First-principles data

Nb4CoRh3 (Fmm2) | HSE12s+SOC (remark: doubtful: it includes the strain energy of another functional's geometry) | mixing enthalpy with respect to Pmma NbRh and Pmma NbCo: 16.07 meV/atom
orthorhombic Nb4Co3Rh (Fmm2) | r2SCAN+rVV10 (remark: doubtful: the cell and its end members may not have kept one structure) | mixing enthalpy with respect to Pmma NbRh and Pmma NbCo: 31.17 meV/atom